Formula & Symmetry & System & Theory & Remark & Result \\
\hline
SiSn & C2/c, no. 15 & -1% equibiaxial strain in (001) & DFT-r2SCAN & - & strain energy 1.934 meV/atom; mean biaxial stress (tension positive) -1.165 GPa \\
GaAlN2 & P3m1 & +1.5% biaxial strain in the (10-10) plane, other dimensions held & PET-MAD-S 1.6 (machine-learned potential) & - & strain energy 6.926 meV/atom; mean biaxial stress (tension positive) 6.566 GPa \\
Ta2NbN3 & Imm2, no. 44 & +3.6% [001] uniaxial strain, lateral dimensions fixed & PET-OMat-S (machine-learned potential) & - & strain energy 26.48 meV/atom; uniaxial stress (+ tensile, − compressive) 20.31 GPa \\
ScGaIn2O6 & R3, no. 146 & applied [11-20]–[0001] shear of +5.4% & PET-OMat-S+D3(BJ) (machine-learned potential) & - & strain energy 7.171 meV/atom; shear stress τ 3.510 GPa \\
TaNbC & P-3m1, no. 164 & +0.75% equibiaxial strain in (11-20) & PET-OMat-S (machine-learned potential) & - & strain energy 2.366 meV/atom; mean biaxial stress (tension positive) 3.444 GPa \\
Hf2ZrTi2N5 & Imm2 & -0.8% biaxial strain in the (100) plane & MACE-MPA-0 (machine-learned potential) & - & strain energy 2.100 meV/atom; mean biaxial stress (tension positive) -3.840 GPa \\
ZrSiC2 & P63mc & +1.5% biaxial strain in the (0001) plane & PET-OMAD-S (machine-learned potential) & - & strain energy 5.377 meV/atom; mean biaxial stress (tension positive) 4.279 GPa \\
Sc2InN3 & C2/m & -1.5% uniaxial strain along [001] & PET-OMat-S (machine-learned potential) & - & strain energy 2.501 meV/atom; uniaxial stress (+ tensile, − compressive) -4.481 GPa \\
AgInCl4 & C2/m, no. 12 & (100) biaxial strain, ε_∥ = +1.5%, ε_⊥ = 0 & PET-OMAD-S+D3(BJ) (machine-learned potential) & - & strain energy 2.392 meV/atom; mean biaxial stress (tension positive) 1.032 GPa \\
PrYAl4 & F-43m, no. 216 & +1% equibiaxial strain in (001) & MACE-MPA-0 (machine-learned potential) & - & strain energy 1.920 meV/atom; mean biaxial stress (tension positive) 1.433 GPa \\
CsRbCu2Hf2N4 & I-42m, no. 121 & (001) biaxial strain, ε_∥ = +1.5%, ε_⊥ = 0 & PET-OMAD-S (machine-learned potential) & - & strain energy 6.009 meV/atom; mean biaxial stress (tension positive) 3.397 GPa \\
double perovskite LiLa2RuO6 & - & uniaxial strain ε = -0.75% along [010] & MACE-MPA-0 (machine-learned potential) & not the ground state & strain energy 0.130 meV/atom; uniaxial stress (+ tensile, − compressive) -0.460 GPa \\
Li2TaNbO6 & C2, no. 5 & +1.5% equibiaxial strain in (001) & SevenNet-0 (machine-learned potential) & - & strain energy 3.555 meV/atom; mean biaxial stress (tension positive) 2.974 GPa \\
1T-SnS2 & - & +1% [1-100] uniaxial strain, lateral dimensions fixed & PBE+D3(BJ) & - & strain energy 0.800 meV/atom; uniaxial stress (+ tensile, − compressive) 1.225 GPa \\
MoSeTe & - & free-standing 2D crystal, uniaxial ε = -1.5% along the shortest lattice translation & PET-OMAD-S (machine-learned potential) & - & strain energy 2.281 meV/atom; uniaxial membrane stress (negative in compression) -1.483 N/m \\
stannite Cu2CdGeSe4 & - & +0.75% equibiaxial strain in (110) & DFT-PBEsol & - & strain energy 0.817 meV/atom; mean biaxial stress (tension positive) 0.824 GPa \\
Cs2TiF6 & P-3m1, no. 164 & -1.5% equibiaxial strain in (0001) & DFT-PBEsol & - & strain energy 1.346 meV/atom; mean biaxial stress (tension positive) -0.778 GPa \\
HfSnC2 & Cm & +4.5% shear strain between [010] and [001] & PET-OMAD-S+D3(BJ) (machine-learned potential) & - & strain energy 6.955 meV/atom; shear stress τ 3.238 GPa \\
LaYAl2O6 & I-42m, no. 121 & +2.4% [110] uniaxial strain, lateral dimensions fixed & DFT-PBEsol & - & strain energy 5.605 meV/atom; uniaxial stress (+ tensile, − compressive) 7.078 GPa \\
KSrCO3F & P-6m2, no. 187 & +2% equibiaxial strain in (0001) & DFT-PBE & - & strain energy 3.546 meV/atom; mean biaxial stress (tension positive) 1.908 GPa \\
Mn4Se3Te & Pmm2, no. 25 & uniaxial strain ε = -1.2% along [100] & MACE-MPA-0 (machine-learned potential) & - & strain energy 0.541 meV/atom; uniaxial stress (+ tensile, − compressive) -0.692 GPa \\
rock-salt AgCl & Fm-3m, no. 225 & -0.5% equibiaxial strain in (001) & PET-MAD-S 1.6 (machine-learned potential) & - & strain energy 0.212 meV/atom; mean biaxial stress (tension positive) -0.326 GPa \\
thortveitite (Sc2Si2O7) & C2/m, no. 12 & +1% equibiaxial strain in (001) & rigid-ion Morse (force field) & - & strain energy 1.635 meV/atom; mean biaxial stress (tension positive) 2.216 GPa \\
Ga4Al3As7 & Cm, no. 8 & -2.4% equibiaxial strain in (100) & GFN1-xTB (tight binding) & - & strain energy 10.14 meV/atom; mean biaxial stress (tension positive) -3.029 GPa \\
Pb2SnSSe2 & Immm, no. 71 & uniaxial strain ε = +1.5% along [100] & DFT-PBE & - & strain energy 1.164 meV/atom; uniaxial stress (+ tensile, − compressive) 0.854 GPa \\
VPbS2 & P63/mmc, no. 194 & -2% equibiaxial strain in (11-20) & PET-MAD-S 1.6 (machine-learned potential) & - & strain energy 8.322 meV/atom; mean biaxial stress (tension positive) -3.469 GPa \\
SnSi3C2Ge2 & Pmm2, no. 25 & +0.8% equibiaxial strain in (001) & DFT-r2SCAN & doubtful & strain energy 0.971 meV/atom \\
delafossite CuInO2 & R-3m, no. 166 & uniaxial strain ε = -2% along [0001] & DFT-PBE & - & strain energy 4.125 meV/atom; uniaxial stress (+ tensile, − compressive) -4.496 GPa \\
CuGaSi & P4/nmm & -3% biaxial strain in the (001) plane & DFT (LDA) & doubtful & strain energy 5.884 meV/atom \\
TiO2-II & Pbcn & +1% uniaxial strain along [001], other dimensions held & DFT-r2SCAN & - & strain energy 1.244 meV/atom; uniaxial stress (+ tensile, − compressive) 3.888 GPa \\
Ta2WMo2C5 & P3m1 & +3% biaxial strain in the (0001) plane, other dimensions held & PET-OMAD-S (machine-learned potential) & - & strain energy 39.14 meV/atom; mean biaxial stress (tension positive) 18.52 GPa \\
In2Ga3P2As3 & Cm, no. 8 & (010) biaxial strain, ε_∥ = +1.5%, ε_⊥ = 0 & MACE-MPA-0 (machine-learned potential) & - & strain energy 5.101 meV/atom; mean biaxial stress (tension positive) 2.121 GPa \\